Calculated properties

Q: What does PBEsol give for GaSbSeTe2 (space group Imm2) (+1.5% uniaxial strain along [001], other dimensions held)?
A: The mean distance to the nearest neighbour is 2.901 Å, the shortest distance from Ga to its first shell of neighbours is 2.813 Å and the longest distance from Ga to its first shell of neighbours is 3.003 Å.

Task: estimate the PBEsol result for YZrPt2 (space group Amm2) (on the lattice of YTaPt2).
Answer: mean distance to the nearest neighbour 2.762 Å and mean distance from the Zr site to its 7 nearest neighbours 2.819 Å